| compound | symmetry | case | theory | arithmetic mean of the Voigt and Reuss shear moduli [GPa] | E_VRH [GPa] | elastic stiffness c11 [GPa] | elastic stiffness c12 [GPa] | elastic stiffness c13 [GPa] | elastic stiffness c33 [GPa] |
|---|---|---|---|---|---|---|---|---|---|
| ZnSr₂O₃ | P3̄m1 | on the lattice of Ca2ZnO3 | rigid-ion Morse (force field) | 53.76 | 147.8 | 226.5 | 164.3 | 179.3 | 285.9 |